crystal  space group  system  theory  result
AlBi2O6Sc  R3  (0001) in-plane biaxial strain of -0.75%  LDA  cell volume per atom 12 Å3/atom
Ca2GaNiPt  Imm2  -  PBEsol  cell volume per atom 20 Å3/atom
YScAl2O6  R-3  -  r2SCAN  lowest zone-center optical phonon frequency (negative if imaginary) 101.3 cm-1; mean high-frequency relative permittivity 3.501; polarization-averaged long-wavelength refractive index 1.871; optical anisotropy Δn (ne − no) 0.015
Al2BeN4Si  I-42m  -  SevenNet-0 (machine-learned potential)  E_f -1.3 eV atom⁻¹